LAK on r²SCAN geometries gives an O atom (bonded to 2 Ga and 1 Zn; 3.71 Å from the defect) at interstitial H (charge -1; as a hydroxyl; nearest metals Ga at 2.4 Å, Ga at 2.4 Å, Ga at 2.7 Å, Zn at 2.8 Å and Ga at 3.1 Å) in amorphous Ga-Zn-O with Ga:Zn = 2:1 (remark: such values missed their lab check; a learned potential made the glass; metals trap two of the electrons; includes a lasting rearrangement of the glass) a C_Q (e²qQ/h) of ¹⁷O of 5.09 MHz.
HSE06 on r²SCAN geometries predicts that an O atom (bonded to 1 In and 3 Zn; 2.73 Å from the defect) at interstitial H (charge -1; as H on metal; nearest metals Zn at 1.5 Å, Zn at 1.8 Å, Zn at 2.1 Å, Zn at 2.7 Å and Zn at 3.1 Å) in amorphous In-Zn-O with In:Zn = 1:3 (remark: such values missed their lab check; a learned potential made the glass; usually not the lowest form at this charge) has a C_Q (e²qQ/h) of ¹⁷O of -1.83 MHz.